Formula & Symmetry & Theory & Result & experimental value \\
\hline
Cu$_3$AsSe$_4$ & #215 & PET-OMAD-S (machine-learned potential) & shear modulus (Hill average) 18.40 GPa; Young's modulus (Hill average) 50.75 GPa; elastic constant C11 86.28 GPa; elastic constant C12 62.15 GPa; elastic constant C44 24.41 GPa; Poisson's ratio (Hill average) 0.380 & Cu3AsSe4 (I-42m): shear modulus = 25.2 GPa (298 K, ultrasound), Young's modulus = 70 GPa (298 K) \\
LaAlCl$_6$ & #225 & AM05 & shear modulus (Hill average) 15.95 GPa; Young's modulus (Hill average) 42.22 GPa; elastic constant C11 99.95 GPa; elastic constant C12 9.83 GPa; elastic constant C44 6.54 GPa & - \\